DFT results

With TASK, we obtain for AuSn (Pnma) an electronic density of states near the Fermi level (within about 0.2 eV) of 0.402 states/eV per atom.

With r2SCAN, we obtain for a thin (110)-oriented layer of Ti3Fe2Pd (~8 Å thick, indexed on the ordered crystal's axes, outermost Fe replaced by Ru) an electronic density of states near the Fermi level (within about 0.2 eV) of 0.768 states/eV per atom.

Calculations on the (001) surface of TaNb2 (I4/mmm) (19.7 Å film) with r2SCAN yield an electronic density of states near the Fermi level (within about 0.2 eV) of 1.173 states/eV per atom.

Calculations on the (110) surface plane of BaYIn2 (P4/mmm) (5.5-Å-thick slab) with GAM yield an electronic density of states near the Fermi level (within about 0.2 eV) of 1.011 states/eV per atom.

With HSE06, we obtain for the (110) surface of Y2CoAg (P4/mmm) (4.7 Å film) an electronic density of states near the Fermi level (within about 0.2 eV) of 0.660 states/eV per atom, a spin polarization near the Fermi level of 0.20 % and a largest on-site spin moment of 1.735 Bohr magnetons.

Calculations on the (100) surface of Ta8W (I4/mmm) (4.9 Å film) with HSE06 yield an electronic density of states near the Fermi level (within about 0.2 eV) of 0.487 states/eV per atom.

With MGGAC, we obtain for the (110) surface plane of MgPd2Sb (Fm-3m) (6.8-Å-thick slab) an electronic density of states near the Fermi level (within about 0.2 eV) of 0.547 states/eV per atom.

With HSE06, we obtain for the (10-10) surface plane of MgYNi2Si2 (P-3m1) (10.5-Å-thick slab) an electronic density of states near the Fermi level (within about 0.2 eV) of 0.491 states/eV per atom.

Calculations on a thin (100)-oriented layer of LaRhPdSbAs (~9 Å thick, indexed on the ordered crystal's axes, outermost Rh replaced by Ir) with r2SCAN yield an electronic density of states near the Fermi level (within about 0.2 eV) of 0.507 states/eV per atom.

Calculations on V2NAs (P63/mmc) with r2SCAN-L yield an electronic density of states near the Fermi level (within about 0.2 eV) of 0.813 states/eV per atom.

Calculations on the (001) surface plane of TaNi (P4/nmm) (11.5-Å-thick slab) with PBEsol yield an electronic density of states near the Fermi level (within about 0.2 eV) of 0.851 states/eV per atom.

Calculations on the (010) surface plane of WIrRh (P2_1/m) (6.5-Å-thick slab) with HISS yield an electronic density of states near the Fermi level (within about 0.2 eV) of 0.635 states/eV per atom.

Calculations on the (10-10) surface plane of CoAg (P-3m1) (4.7-Å-thick slab) with HSE06 yield an electronic density of states near the Fermi level (within about 0.2 eV) of 0.266 states/eV per atom, a spin polarization near the Fermi level of -8.86 % and a largest on-site spin moment of 2.205 Bohr magnetons.

Calculations on the (11-20) surface plane of BaSrRhGe (R3m) (8.6-Å-thick slab) with mBEEF yield an electronic density of states near the Fermi level (within about 0.2 eV) of 0.647 states/eV per atom.

With HSE06, we obtain for Ru3Ir2NiAl2 (P4/mmm) an electronic density of states near the Fermi level (within about 0.2 eV) of 0.505 states/eV per atom.

With WC, we obtain for the (11-20) surface of Rh3Zn2Sb (P-3m1) (4.3 Å film) an electronic density of states near the Fermi level (within about 0.2 eV) of 0.739 states/eV per atom.